{"compound": "free-standing (1̄11) slab of monoclinic (P21/c) HfO₂ with 6 cation layers", "system": "H₂O-covered faces (2 per face), doped with 2 La on Hf sites and 1 O vacancy per 44 Å² cell, dopants at the film center", "method": "r2SCAN+rVV10", "remark": "not checked against measurements", "solution energy (taking up hexagonal La2O3 and giving off monoclinic HfO2) [eV per La]": 1.065}
{"compound": "amorphous phase of In-Ga-Zn-O with 1:3:2 cation stoichiometry", "system": "Zn atom (bonded to 5 O; to 4 O without the defect; 3.53 Å from the defect) at an O vacancy holding one H (charge +1; as H on metal; the missing O was bonded to 2 Ga and 1 Zn; nearest metals Ga at 1.8 Å, Zn at 2.0 Å, Ga at 2.8 Å, Zn at 3.3 Å and Ga at 3.5 Å)", "method": "HSE06 on r2SCAN geometries", "remark": "such values missed their lab check; a learned potential made the glass; includes a lasting rearrangement of the glass", "quadrupole coupling C_Q of ⁶⁷Zn [MHz]": -17.7}
{"compound": "zinc-blende InP", "space_group": "F-43m", "system": "Cd on In's site next to Cd on In's site, charge -1, spin 1/2, about C2v symmetry, nucleus: In with 4 P at 2.54 to 2.57 Å, 4.88 Å from the atom with the most spin, mean of 4 alike", "method": "HSE", "remark": "probably depends on the cell's size", "net spin on the atom (in its Voronoi cell) [electrons]": -0.002, "net s spin on the atom (in its PAW sphere) [electrons]": -0.001, "net p spin on the atom (in its PAW sphere) [electrons]": -0.003, "net d spin on the atom (in its PAW sphere) [electrons]": 0.002}
{"compound": "the reaction TiCpCl3(g) + 7 SiH3Cl(g) → TiSi2(s) + CpH(g) + 5 SiCl2(g) + 10 H2(g)", "method": "RPBE//rev-vdW-DF2", "remark": "this method missed its lab check, putting depositions too far uphill", "electronic reaction energy [eV]": 7.20, "reaction free energy with each gas at 1 bar (200 °C) [eV]": 1.95, "reaction free energy with each gas at 1 bar (300 °C) [eV]": 0.97, "reaction free energy with each gas at 1 bar (400 °C) [eV]": -0.01}
{"compound": "cristobalite-like GeSe₂", "space_group": "#122", "system": "bismuth substitutional on germanium", "method": "DD-RSH-CAM", "remark": "spin-orbit coupling matters here, and is left out; a charge may not be stable; this method missed its lab check", "transition level above valence band (+1/0) [eV]": 0.97, "transition level below conduction band (+1/0) [eV]": 1.88, "transition level above valence band (0/-1) [eV]": 1.13, "transition level below conduction band (0/-1) [eV]": 1.72}
{"compound": "ZB GaAs", "system": "arsenic-on-gallium antisite neighboring a boron substitutional on gallium, charge +1, Cs symmetry, local vibrational mode: the 3rd highest of 3", "method": "r²SCAN", "isotope shift of the harmonic wavenumber (¹⁰B in place of ¹¹B at the defect's B) [cm-1]": 22.2}
{"compound": "Y₂O₃", "space_group": "#206", "system": "bixbyite (Ia-3), pulled along [100], other stress components allowed to relax", "method": "RPBE", "remark": "the same calculation in r2SCAN missed its lab check; in r2SCAN an instability sets in before the peak; the crystal gives way abruptly", "ideal tensile strength (first peak of the true stress) [GPa]": 33.6}
{"compound": "3C-SiC", "system": "boron substitutional on carbon neighboring a boron substitutional on silicon, 3C polytype, charge +1, spin 1/2, about Cs symmetry, nucleus: C with 4 Si at 1.87 to 1.89 Å, 3.1 Å from the atom with the most spin, mean of 2 alike", "method": "HSE", "remark": "probably depends on the cell's size", "principal ¹³C hyperfine value (smallest in size) [MHz]": -0.50, "principal ¹³C hyperfine value (middle in size) [MHz]": -0.85, "principal ¹³C hyperfine value (largest in size) [MHz]": 6.90, "core-polarization part of the isotropic ¹³C hyperfine coupling [MHz]": -2.81}
{"compound": "AP-stacked CdI₂-type ZnCl₂ bilayer in the AbC AcB registry", "system": "stacking notation starts at the bottom, capitals mark anions", "method": "r2SCAN+rVV10", "remark": "not checked against measurements", "computed band gap [eV]": 5.20}
{"compound": "amorphous In-Ga-Zn oxide (In:Ga:Zn = 1:2:1)", "system": "O atom (neighbours Ga at 1.81 Å (which has 4 O), Zn at 2.04 Å (5 O), In at 2.11 Å (6 O)), defect-free, quenched sample 7, 1 eV broadening, energy scale calibrated to ZnO's measured peak", "method": "r2SCAN with a full core hole", "remark": "not checked against measurements; a learned potential made the glass", "peak cross-section of the O K-edge absorption (1st of 4 peaks) [Mb]": 1.03, "peak cross-section of the O K-edge absorption (2nd of 4 peaks) [Mb]": 0.75, "peak cross-section of the O K-edge absorption (3rd of 4 peaks) [Mb]": 0.84, "peak cross-section of the O K-edge absorption (4th of 4 peaks) [Mb]": 0.61}
{"compound": "gas-phase reaction Pd(PF3)4 → Pd(PF3)3 + PF3", "method": "a collision-limit estimate on ωB97M-V//PBE0-D3(BJ)", "remark": "not checked against measurements", "log10 of an upper bound on the high-pressure rate constant in s⁻¹ (200 °C)": 11.3}
{"compound": "reaction Co(acac)3* → Co(acac)2* + acac* on Si-terminated CoSi2(111) precovered with 6.1 H per nm²", "system": "1.49 nm² cell, acac: acetylacetonate", "method": "harmonic transition-state theory on optB88-vdW//rev-vdW-DF2", "remark": "the same calculation in rev-vdW-DF2 missed its lab check on clean surfaces' barriers; DFT didn't follow the whole path; may be too fast, as any rise to the separated fragments isn't counted", "log10 of the forward rate constant in s⁻¹ (200 °C)": 5.6, "log10 of the forward rate constant in s⁻¹ (300 °C)": 7.2, "log10 of the forward rate constant in s⁻¹ (400 °C)": 8.2, "log10 of the reaction probability per collision from the gas (300 °C, if the layer doesn't block it)": -6.4}
{"compound": "hydroxylated monoclinic HfO2(-111), with 2.3 terminal OH and 2.3 bridging OH per nm²", "system": "etch step *Hf + *OH + HF(g) + HF(g) → *Hf-F + HF(g) + H2O(g) (HF turning OH into H2O, with a second HF as the proton's relay), 1.31 nm² cell", "method": "rev-vdW-DF2//r2SCAN+rVV10", "remark": "not checked against measurements", "reaction energy (from the separated reactants to the separated products) [eV]": -0.19, "reaction energy (from the separated reactants to the separated products, at the best site found) [eV]": -0.52, "reaction energy (from the separated reactants to the adsorbed products, before desorption) [eV]": -2.36}
{"compound": "NiSi", "space_group": "#62", "system": "interstitial carbon, alternative low site, C in a 4 Si + 2 Ni environment, host Ni displaced, 0.78 Å from the nearest perfect-lattice Ni site", "method": "r²SCAN", "remark": "not checked against measurements", "relative energy (above r2SCAN's most stable site, which has C next to 3 Si and 3 Ni; without zero-point energy) [eV]": 0.12}
{"compound": "Ge4Se3S", "space_group": "P-1", "system": "P on Se's site, an ordered alloy, on the 2i site with 3 Ge neighbours at a mean 2.56 Å", "method": "r2SCAN+rVV10", "distance from the P atom to its nearest neighbour, Ge (charge -1) [Å]": 2.43, "displacement of the P atom from the lattice site (charge -1) [Å]": 0.08}
{"compound": "amorphous Ga-Zn-O with Ga:Zn = 5:1", "system": "O atom (bonded to 4 Ga; 2.60 Å from the defect) at an O vacancy holding two H (charge 0; as two H on metals; the missing O was bonded to 3 Ga; nearest metals Ga at 1.7 Å, Ga at 1.9 Å, Ga at 2.1 Å, Zn at 2.9 Å and Ga at 3.0 Å)", "method": "HSE06 on r2SCAN geometries", "remark": "such values missed their lab check; a learned potential made the glass", "quadrupole coupling C_Q of ¹⁷O [MHz]": 2.81}
{"compound": "reaction MoH2(EtCp)2* → MoH2(cyclo[C(CHCH3)CHCHCHCH])(EtCp)* + H* on Mo(110) precovered with 9.1 NH per nm²", "system": "supercell area of 1.75 nm²", "method": "harmonic transition-state theory on optB88-vdW//rev-vdW-DF2", "remark": "the same calculation in rev-vdW-DF2 missed its lab check on clean surfaces' barriers; the layer rearranges into a higher form than its reference, and a lower one may exist; an adsorbate's ring lies on the surface, and has nearly left its metal; the layer has a lower arrangement that the search missed; may be too fast, as any rise to the separated fragments isn't counted", "log10 of the forward rate constant in s⁻¹ (200 °C)": 7.1, "log10 of the forward rate constant in s⁻¹ (300 °C)": 8.0, "log10 of the forward rate constant in s⁻¹ (400 °C)": 8.7}
{"compound": "(Sr, W)-codoped t-ZrO₂ (P42/nmc) with dopants on 3.12% and 3.12% of cation sites, respectively", "system": "cell and ions relaxed to zero stress, single Zr₃₀SrWO₆₄ SQS cell", "method": "r2SCAN+rVV10", "mean Bader charge of Zr [e]": 2.69}
{"compound": "HCOOH* dissociation to COOH* and H* on the Ir(111) surface with 1.2 preadsorbed EtCp ligands per nm²", "system": "supercell area of 1.61 nm²", "method": "optB88-vdW//rev-vdW-DF2", "remark": "the same calculation in rev-vdW-DF2 missed its lab check on clean surfaces' barriers; the clean surface's cell may differ in width", "energy of the transition state less that on the clean surface, both relative to the gas [eV]": 0.00}
{"compound": "amorphous SiOC (9 at.% C, no H, modeled as Si₄₂C₁₀O₆₄)", "system": "reaction Si-C + HBr → Si-Br + H-C of one molecule with one Si-C bond, for a single site chosen for its low-energy transition state, bond length 1.97 Å, the Si under attack bound to 2 O and 2 C and the departing C to 4 Si, Si–C–Si angles to the bond 84°, 104° and 129°", "method": "r2SCAN+rVV10", "remark": "barely checked against measurements; the glass is a bond-switching model; probably about 0.2 eV too low, to judge by coupled cluster on molecules", "transition-state energy (relative to the free gas and the empty glass) [eV]": 1.09, "activation barrier (from the molecule's lowest state beside the bond) [eV]": 1.36}
{"compound": "amorphous Ga-Zn-O with Ga:Zn = 1:1", "system": "Zn atom (bonded to 4 O and 1 H; to 4 O without the defect; 1.78 Å from the defect) at an O vacancy holding one H (charge +1; as H on metal; the missing O was bonded to 1 Ga and 2 Zn; nearest metals Zn at 1.6 Å, Zn at 1.9 Å, Ga at 2.8 Å, Ga at 3.2 Å and Ga at 3.4 Å)", "method": "LAK on r2SCAN geometries", "remark": "such values missed their lab check; a learned potential made the glass; includes a lasting rearrangement of the glass", "quadrupole coupling C_Q of ⁶⁷Zn [MHz]": -16.9}
{"compound": "amorphous In-Ga-O with In:Ga = 1:2", "system": "Ga atom (bonded to 5 O; to 4 O without the defect; 2.60 Å from the defect) at interstitial H (charge +1; as a hydroxyl; nearest metals Ga at 2.5 Å, In at 2.6 Å, Ga at 2.6 Å, In at 2.7 Å and In at 2.9 Å)", "method": "HSE06 on r2SCAN geometries", "remark": "such values missed their lab check; a learned potential made the glass", "quadrupole coupling C_Q of ⁷¹Ga [MHz]": 18.2}
{"compound": "charge-compensated Gd-doped tetragonal Hf₀.₅Zr₀.₅O₂ (P42/nmc) with Gd on 12.5% of cation sites and vacancies on 3.12% of O sites", "system": "epitaxially strained to the (001) plane of the polar phase at 0% biaxial strain, in its own lowest-energy orientation, single Hf₁₄Zr₁₄Gd₄O₆₂ SQS", "method": "r2SCAN+rVV10", "remark": "this method missed its lab check; the tetragonal cell is distorted, and is tetragonal only on average", "energy relative to the polar Pca21 film [meV per formula unit]": -7.3}
{"compound": "gaseous AuO", "system": "name: gold monoxide", "method": "binary-encounter-Bethe (BEB) theory on G0W0 levels//ωB97X-D3(BJ)", "remark": "not checked against measurements", "peak total electron-impact ionization cross section [Å²]": 8.26, "electron energy at the peak of the ionization cross section [eV]": 82}